{"formula": "copper", "sg": "Fm-3m", "case": "substitutional Co-Co pair on Cu sites, supercell of 108 sites, pair 4.38 Å apart on sites 4.37 Å apart with 2 host neighbours in common, moments aligned parallel", "xc": "r²SCAN", "change in relaxation volume upon pair formation [Å³]": -0.1, "maximum host-atom displacement [angstrom]": 0.01, "Co Bader charge [e]": 0.20, "d_min(Co-Cu) [angstrom]": 2.53, "distance of the cobalt atom from its nominal lattice position [angstrom]": 0.00}
{"formula": "molybdenum phosphide", "sg": "P-6m2", "case": "vacancy-assisted cadmium migration, replacing phosphorus, with a phosphorus-site vacancy as its partner", "xc": "r²SCAN", "Q_B(Cd, TS) from Bader charge analysis [e]": -0.14, "Cd magnetic moment at the saddle point [μ_B]": 0, "relaxation volume ΔV_rel at the transition state [Å³]": 5.5, "shortest Cd-Mo interatomic distance at the saddle point [angstrom]": 2.61, "shortest Cd-P interatomic distance at the saddle point [angstrom]": 3.14}
{"formula": "antipolar Pbca phase of Hf0.25Zr0.75O2 with 3.12% Si substitution on the cation sublattice", "case": "fully relaxed, single Zr24Hf7SiO64 SQS", "xc": "HSE06 on r²SCAN+rVV10 geometries", "remark": "not checked against measurements", "calculated E_gap (counting any defect levels) [eV]": 5.28}
{"formula": "Ag at the metal/ceramic-type coincidence boundary joining Rh(111) to the Si-terminated (111) face of 3C-SiC", "case": "A = 0.75 nm² per solute, coincidence lattice of 4:3 surface meshes, azimuthal rotation 30°, SiC strained by 0.7% and 0.7%", "xc": "RPBE", "remark": "the same calculation in r2SCAN missed its lab check; an idealized interface, with no sites tried inside the SiC; the conductor would break within itself first", "ΔW_sep per solute atom (Rice-Wang), solute on the Rh fracture surface, negative for embrittlement [eV]": -0.70}
{"formula": "Ta(CH3OH)(CH3O)4(NH)* → Ta(CH3O)4(NH)* + CH3OH* on the N-terminated ε-TaN(10-11) surface", "xc": "harmonic transition-state theory on optB88-vdW//rev-vdW-DF2", "remark": "the same calculation in rev-vdW-DF2 missed its lab check on barriers; an earlier saddle may be higher; no saddle was found on the path", "log10 of the forward rate coefficient in s⁻¹ at 200 °C": 12.5, "log10 of the forward rate coefficient in s⁻¹ at 300 °C": 12.7, "log10 of the forward rate coefficient in s⁻¹ at 400 °C": 12.8, "log₁₀(k_−1/s⁻¹), reverse step, per site with θ = 1 for each reacting adsorbate, T = 300 °C": 0.1}
{"formula": "alpha-quartz silica", "case": "O_i–S_O complex, charge -1, spin 1/2, about C1 symmetry, nucleus: Si with 4 O at 1.59 to 1.64 Å, 2.89 Å from the atom with the most spin", "xc": "DD-PBE0 on HSE06 geometries", "remark": "this charge is never the stable one", "spin-up minus spin-down electron count in the atom's Voronoi cell [electrons]": -0.005}
{"formula": "clean InAs (110) facet", "case": "reaction H2O(g) → OH* + H* (dissociative adsorption; OH goes to the In atom and H to the As atom) at two bonded surface atoms (bare In and bare As), surface supercell of 1.57 nm²", "xc": "rev-vdW-DF2//r²SCAN+rVV10", "remark": "not checked against measurements", "pre-reaction adsorption energy, negative when bound [eV]": -0.73, "ΔE_rxn from the separated reactants to the product [eV]": 0.30}
{"formula": "saddle point for the gas-phase Ti(CH3)Cl3 + Al(C2H5)3 → Ti(C2H5)Cl3 + Al(C2H5)2(CH3) ligand-exchange reaction", "case": "spin multiplicity 1, reaction step 1/2", "xc": "ωB97X-D3(BJ)", "abs(ν_imag) [cm^-1]": 76, "Hirshfeld partial charge summed over the first reactant's atoms [e]": 0.05}
{"formula": "amorphous In-Zn oxide (In:Zn = 2:1)", "case": "Zn atom (bonded to 4 O at 1.94 to 2.09 Å), defect-free, quenched sample 6", "xc": "LAK on r²SCAN geometries", "remark": "such values missed their lab check; a learned potential made the glass", "⁶⁷Zn NQCC (C_Q) [MHz]": -22.0}
{"formula": "surface step Al(CH3)3(ads) → Al(CH3)2(ads) + CH3(ads) on Al/Sc-terminated Al3Sc(111) with a preadsorbed N(CH3)2 coverage of 4.3 nm⁻²", "case": "A = 1.16 nm²", "xc": "rev-vdW-DF2", "remark": "this method puts whole depositions too far uphill; the surface itself rearranges", "reaction energy with each species adsorbed separately [eV]": -0.11}
{"formula": "aqueous reaction Si(NHSiH3)(NH2)2-NHSiH3 + F⁻ + NH4⁺ (Si–N cleavage, silicon nitride cluster model)", "case": "3 additional explicit water molecules, 1 M preassociated etchant, associative pathway", "xc": "PBE0-D3(BJ)/SMD//B3LYP-D4", "remark": "this method missed its lab check; the change with temperature is unreliable; probably overstates the barrier, as another protonated group would leave first; ωB97M-V's Si-N barriers are far below those from measured etch rates", "log10 of the Eyring rate constant per bond (s⁻¹) at 80 °C and 1 M preassociated etchant": 4.1}
{"formula": "the reaction AlI3* → AlI2* + I* on Al/Rh-terminated RhAl(110)", "xc": "rev-vdW-DF2", "remark": "this method missed its lab check; it probably has a faster way to split; no saddle, as the path falls straight to the products; the top lies below the separated reactants or products", "top of the proposed energy profile, referenced to the adsorbed reactant [eV]": -0.03}
{"formula": "amorphous ZrO2 between TiN(001) electrodes with 5.2 more O per nm²", "case": "O atom (bonded to 1 Ti at 1.97 Å and 2 Zr at 2.09 to 2.10 Å; 0.4 Å from the defect's centre; 2.0 Å into the amorphous ZrO2 from the electrode's outer plane) at an O vacancy (2.0 Å into the amorphous ZrO2 from the electrode's outer plane) in a stack", "xc": "r²SCAN ΔSCF", "remark": "atoms' shifts narrowly missed their lab check; one small model of the interface; includes a wider rearrangement of the stack; atoms move off their sites; the defect has rebonded away from its first site", "O 1s chemical shift relative to the same atom in the absence of the defect [eV]": 0.79}
{"formula": "amorphous Ga-Zn oxide (Ga:Zn = 2:1)", "case": "Ga atom (bonded to 4 O; 3.46 Å from the defect) at an O vacancy holding one H (charge +1; as H on metal; the missing O was bonded to 3 Ga; nearest metals Ga at 1.8 Å, Ga at 1.9 Å, Ga at 2.9 Å, Ga at 3.5 Å and Zn at 3.5 Å)", "xc": "r²SCAN", "remark": "not checked against measurements; a learned potential made the glass; without the cell's charged background, about 0.2 eV higher per unit of positive charge; with the core hole its sign may differ", "initial-state Ga 1s binding energy relative to the average for gallium in the defect-free film [eV]": 0.33, "Ga 1s binding energy shift in the initial-state approximation, relative to the same atom without the defect [eV]": 0.24}
{"formula": "5-layer stack of InSe in AbbA BccB CaaC BccB AbbA stacking", "case": "stacking listed bottom to top, anions in uppercase", "xc": "rev-vdW-DF2 with spin-orbit coupling", "remark": "not checked against measurements", "average electrostatic potential at the atoms of layer 2 relative to those of layer 1 (layers numbered from the bottom) [mV]": 12.4, "average electrostatic potential at the atoms of layer 3 relative to those of layer 2 (layers numbered from the bottom) [mV]": -7.3, "average electrostatic potential at the atoms of layer 4 relative to those of layer 3 (layers numbered from the bottom) [mV]": 7.3, "average electrostatic potential at the atoms of layer 5 relative to those of layer 4 (layers numbered from the bottom) [mV]": -12.4}
{"formula": "lone F ad-atom on Rh(100)", "xc": "RPBE", "remark": "not checked against measurements", "adsorption energy referenced to the isolated gas-phase atom (negative if bound) [eV]": -3.554}
{"formula": "gas-phase dissociative electron attachment e⁻ + LaCl2(OtBu) → LaCl2⁻ + OtBu", "xc": "r²SCAN-D4//ωB97X-D3(BJ)", "remark": "not checked against measurements", "thermodynamic energy threshold E_thr at 0 K [eV]": 3.67}
{"formula": "reaction Ni(iPr-amd)* + H* → Ni* + HiPr-amd* on Al-terminated NiAl(100)", "case": "HiPr-amd: N,N'-diisopropylacetamidine, iPr-amd: N,N'-diisopropylacetamidinate", "xc": "rev-vdW-DF2", "remark": "this method puts whole depositions too far uphill", "reaction energy with each species adsorbed separately [eV]": 0.18}
{"formula": "hexagonal La2O3", "sg": "P-3m1", "case": "Sr on La's site next to a vacancy of O, charge 0, spin 1/2, on the O site with 6 La at a mean 2.73 Å, about Cs symmetry, nucleus: La with 6 O at 2.30 to 2.76 Å, 3.93 Å from the atom with the most spin, mean of 2 alike", "xc": "r²SCAN on HSE06 geometries", "spin-up minus spin-down electron count in the atom's Voronoi cell [electrons]": 0.130}
{"formula": "one gallium atom on free-standing monolayer 1H-WS2 with oxygen in place of one sulfur of the upper face", "case": "saddle-point geometry for through-sheet diffusion", "xc": "r²SCAN+rVV10", "h above the central plane of the sheet [angstrom]": -1.41, "q_Bader(Ga) [e]": 0.79, "Hirshfeld atomic spin moment, Ga [μ_B]": 0.01, "spin moment of the whole cell (N↑ − N↓) [μ_B]": 1, "shortest Ga–S interatomic distance [angstrom]": 2.10, "shortest Ga–W interatomic distance [angstrom]": 2.35}
{"formula": "vacant O site in amorphous In–Ga–Zn oxide (In:Ga:Zn = 2:1:2)", "case": "sample #1, 161 atoms", "xc": "HSE", "remark": "a learned potential made the glass; not checked against measurements; corrected for the glass's own relaxation", "long-range migration barrier from the lowest-energy site, charge state +2 [eV]": 1.60}
{"formula": "cobalt", "sg": "Fm-3m", "case": "Mn_Co-O_i pair, supercell of 108 sites, pair distance 1.94 Å, 4 shared host neighbours, O with 5 neighbouring Co", "xc": "r²SCAN", "d_min(O-Co) [angstrom]": 1.90}
{"formula": "(110) surface of α-PdCl2", "case": "ligand transfer Cl* + Zn(C2H5)2 → C2H5* + ZnCl(C2H5), which hands C2H5 to a top Pd atom (originally bonded to 4 Cl), cell area 1.55 nm²", "xc": "transition-state theory on HSE06-D3(BJ)//r²SCAN+rVV10", "remark": "r2SCAN+rVV10 missed its lab check on barriers", "log10(k/s⁻¹) from the adsorbed state at 150 °C": 2.7, "log10(k/s⁻¹) from the adsorbed state at 250 °C": 4.6, "log10(k/s⁻¹) from the adsorbed state at 350 °C": 5.9}
{"formula": "reactant complex of the gas-phase ligand exchange Rh(acac)(cod) + AlCl3 → Rh(cod)Cl + Al(acac)Cl2", "case": "singlet; acac: acetylacetonate, cod: 1,5-cyclooctadiene", "xc": "PBE0-D3(BJ)//ωB97X-D3(BJ)", "remark": "not checked against measurements", "ΔH(298 K) relative to separated reactants [kJ/mol]": -144.8}